## zinc-blende GaP (F-43m), Cd on Ga's site next to a vacancy of P, in its lowest form at each charge
HSE results
remark: the spin is unsure; not checked against measurements
ε(-1/-2) − E$_{VBM}$ at ΔV/V = -1.5% (hydrostatic): 1.637 eV
ε(-1/-2) − E$_{VBM}$ at ΔV/V = +1.5% (hydrostatic): 1.660 eV
charge transition level ε(-1/-2) relative to the VBM at -2% biaxial strain in the (001) plane, most favorable defect orientation: 1.366 eV
(-1/-2) charge transition level above the VBM at -1% strain under uniaxial stress along [110], most favorable defect orientation: 1.523 eV
(-1/-2) charge transition level above the VBM at +1% strain under uniaxial stress along [110], most favorable defect orientation: 1.611 eV

## Ge-I, S$_{\mathrm{Ge}}$–C$_{\mathrm{Ge}}$ complex, lowest-energy configuration for each charge state
HSE results
ε(+1/0) − E$_{VBM}$ at ΔV/V = -1.5% (hydrostatic): 0.230 eV
ε(+1/0) − E$_{VBM}$ at ΔV/V = +1.5% (hydrostatic): 0.245 eV
charge transition level ε(+1/0) relative to the VBM at -2% biaxial strain in the (001) plane, most favorable defect orientation: 0.118 eV
charge transition level ε(+1/0) relative to the VBM at +2% biaxial strain in the (001) plane, most favorable defect orientation: 0.067 eV
(+1/0) charge transition level above the VBM at -1% strain under uniaxial stress along [110], most favorable defect orientation: 0.161 eV
(+1/0) charge transition level above the VBM at +1% strain under uniaxial stress along [110], most favorable defect orientation: 0.193 eV

## zircon-type HfSiO$_{4}$, Si$_{\mathrm{Hf}}$–B$_{\mathrm{Si}}$ complex, lowest-energy configuration for each charge state
HSE results
remark: the supercell may bias an open shell's anisotropy; not checked against measurements
ε(-1/-2) − E$_{VBM}$ at ΔV/V = -1.5% (hydrostatic): 6.042 eV
ε(-1/-2) − E$_{VBM}$ at ΔV/V = +1.5% (hydrostatic): 5.533 eV
thermodynamic transition level ε(-1/-2) relative to the valence band maximum under -2% biaxial strain in the (001) plane: 6.502 eV
thermodynamic transition level ε(-1/-2) relative to the valence band maximum under +2% biaxial strain in the (001) plane: 5.128 eV
(-1/-2) charge transition level above the VBM at -1% strain under uniaxial stress along [100], most favorable defect orientation: 5.952 eV
(-1/-2) charge transition level above the VBM at +1% strain under uniaxial stress along [100], most favorable defect orientation: 5.650 eV

## cubic Y2O3 (Ia-3), Ge on Y's site next to interstitial O, in its lowest form at each charge
HSE results
remark: the supercell may bias an open shell's anisotropy; not checked against measurements
ε(+2/+1) − E$_{VBM}$ at ΔV/V = -1.5% (hydrostatic): 0.637 eV
ε(+2/+1) − E$_{VBM}$ at ΔV/V = +1.5% (hydrostatic): 0.711 eV
charge transition level ε(+2/+1) relative to the VBM at -2% biaxial strain in the (001) plane, most favorable defect orientation: 0.675 eV
charge transition level ε(+2/+1) relative to the VBM at +2% biaxial strain in the (001) plane, most favorable defect orientation: 0.678 eV
(+2/+1) charge transition level above the VBM at -1% strain under uniaxial stress along [110], most favorable defect orientation: 0.656 eV
(+2/+1) charge transition level above the VBM at +1% strain under uniaxial stress along [110], most favorable defect orientation: 0.686 eV

## m-HfO$_{2}$, F$_{\mathrm{i}}$–Ba$_{\mathrm{Hf}}$ complex, lowest-energy configuration for each charge state
HSE results
remark: not checked against measurements
ε(-1/-3) − E$_{VBM}$ at ΔV/V = -1.5% (hydrostatic): 2.282 eV
ε(-1/-3) − E$_{VBM}$ at ΔV/V = +1.5% (hydrostatic): 2.177 eV
thermodynamic transition level ε(-1/-3) relative to the valence band maximum under +2% biaxial strain in the (001) plane: 2.289 eV
defect level E(-1/-3) − E$_{v}$, uniaxially stressed along [100] to -1% strain: 2.258 eV
defect level E(-1/-3) − E$_{v}$, uniaxially stressed along [100] to +1% strain: 2.181 eV

## tetragonal GeO$_{2}$, v$_{\mathrm{O}}$–Sb$_{\mathrm{Ge}}$ complex, lowest-energy configuration for each charge state
HSE results
remark: the pair may not be bound; not checked against measurements
ε(+3/+1) − E$_{VBM}$ at ΔV/V = -1.5% (hydrostatic): 1.181 eV
ε(+3/+1) − E$_{VBM}$ at ΔV/V = +1.5% (hydrostatic): 1.266 eV
thermodynamic transition level ε(+3/+1) relative to the valence band maximum under -2% biaxial strain in the (001) plane: 1.247 eV
thermodynamic transition level ε(+3/+1) relative to the valence band maximum under +2% biaxial strain in the (001) plane: 1.234 eV
defect level E(+3/+1) − E$_{v}$, uniaxially stressed along [100] to -1% strain: 1.232 eV
defect level E(+3/+1) − E$_{v}$, uniaxially stressed along [100] to +1% strain: 1.229 eV

## wurtzite AlN, v$_{\mathrm{Al}}$–Zn$_{\mathrm{Al}}$ complex, lowest-energy configuration for each charge state
HSE results
remark: the spin is unsure; its two charges lie on unlike sites or axes; not checked against measurements
ε(0/-1) − E$_{VBM}$ at ΔV/V = -1.5% (hydrostatic): 1.477 eV
ε(0/-1) − E$_{VBM}$ at ΔV/V = +1.5% (hydrostatic): 1.550 eV
thermodynamic transition level ε(0/-1) relative to the valence band maximum under -2% biaxial strain in the (001) plane: 1.599 eV
thermodynamic transition level ε(0/-1) relative to the valence band maximum under +2% biaxial strain in the (001) plane: 1.396 eV
(0/-1) charge transition level above the VBM at -1% strain under uniaxial stress along [100], most favorable defect orientation: 1.536 eV
(0/-1) charge transition level above the VBM at +1% strain under uniaxial stress along [100], most favorable defect orientation: 1.491 eV

## 4H-SiC (P63mc), As on Si's site next to B on C's site, in its lowest form at each charge
HSE results
remark: its two charges lie on unlike sites or axes; not checked against measurements
ε(+1/0) − E$_{VBM}$ at ΔV/V = -1.5% (hydrostatic): 0.165 eV
ε(+1/0) − E$_{VBM}$ at ΔV/V = +1.5% (hydrostatic): 0.155 eV
thermodynamic transition level ε(+1/0) relative to the valence band maximum under -2% biaxial strain in the (001) plane: 0.170 eV
thermodynamic transition level ε(+1/0) relative to the valence band maximum under +2% biaxial strain in the (001) plane: 0.007 eV
(+1/0) charge transition level above the VBM at -1% strain under uniaxial stress along [100], most favorable defect orientation: 0.167 eV
(+1/0) charge transition level above the VBM at +1% strain under uniaxial stress along [100], most favorable defect orientation: 0.154 eV

## zinc-blende GaAs (F$\bar{4}$3m), Mg$_{\mathrm{Ga}}$–Ga$_{\mathrm{As}}$ complex, lowest-energy configuration for each charge state
HSE results
ε(+3/0) − E$_{VBM}$ at ΔV/V = -1.5% (hydrostatic): 0.012 eV
ε(+3/0) − E$_{VBM}$ at ΔV/V = +1.5% (hydrostatic): 0.054 eV

## diamond (C), Be$_{\mathrm{C}}$–As$_{\mathrm{C}}$ complex, lowest-energy configuration for each charge state
HSE results
ε(0/-1) − E$_{VBM}$ at ΔV/V = -1.5% (hydrostatic): 2.184 eV
ε(0/-1) − E$_{VBM}$ at ΔV/V = +1.5% (hydrostatic): 2.087 eV
charge transition level ε(0/-1) relative to the VBM at -2% biaxial strain in the (001) plane, most favorable defect orientation: 2.134 eV
charge transition level ε(0/-1) relative to the VBM at +2% biaxial strain in the (001) plane, most favorable defect orientation: 1.797 eV
(0/-1) charge transition level above the VBM at -1% strain under uniaxial stress along [110], most favorable defect orientation: 2.173 eV
(0/-1) charge transition level above the VBM at +1% strain under uniaxial stress along [110], most favorable defect orientation: 2.097 eV

## wurtzite ZnO, Os$_{\mathrm{Zn}}$, lowest-energy configuration for each charge state
HSE results
remark: not checked against measurements
ε(+3/+2) − E$_{VBM}$ at ΔV/V = -1.5% (hydrostatic): 0.884 eV
ε(+3/+2) − E$_{VBM}$ at ΔV/V = +1.5% (hydrostatic): 1.055 eV
thermodynamic transition level ε(+3/+2) relative to the valence band maximum under -2% biaxial strain in the (001) plane: 0.810 eV
thermodynamic transition level ε(+3/+2) relative to the valence band maximum under +2% biaxial strain in the (001) plane: 1.172 eV
(+3/+2) charge transition level above the VBM at -1% strain under uniaxial stress along [100], most favorable defect orientation: 0.930 eV
(+3/+2) charge transition level above the VBM at +1% strain under uniaxial stress along [100], most favorable defect orientation: 0.982 eV

## monoclinic Ga$_{2}$O$_{3}$, N$_{\mathrm{O}}$–Ge$_{\mathrm{Ga}}$ complex, lowest-energy configuration for each charge state
HSE results
remark: the pair may not be bound; the supercell may bias an open shell's anisotropy; its two charges lie on unlike sites or axes; not checked against measurements
ε(+2/+1) − E$_{VBM}$ at ΔV/V = -1.5% (hydrostatic): 1.065 eV
ε(+2/+1) − E$_{VBM}$ at ΔV/V = +1.5% (hydrostatic): 1.088 eV
thermodynamic transition level ε(+2/+1) relative to the valence band maximum under -2% biaxial strain in the (001) plane: 0.862 eV
thermodynamic transition level ε(+2/+1) relative to the valence band maximum under +2% biaxial strain in the (001) plane: 1.164 eV
defect level E(+2/+1) − E$_{v}$, uniaxially stressed along [100] to -1% strain: 1.006 eV
defect level E(+2/+1) − E$_{v}$, uniaxially stressed along [100] to +1% strain: 1.144 eV